DFT results

Crystal  Symmetry  System  Functional  Remark  Highest Γ-point phonon frequency [cm-1]
Al2AgO3Br  Cm, No. 8  on the lattice of AgAl2O3I  DFT-PBEsol  without LO-TO splitting  843
LuFrSe2  R-3m, No. 166  +1.6% biaxial strain in the (10-10) plane, other dimensions held  DFT-r2SCAN  without LO-TO splitting  165